First-principles data

* ZrTiN2 (P-6): SCAN+rVV10 (remark: doubtful: it includes the strain energy of another functional's geometry) ΔHf -1.65 eV atom⁻¹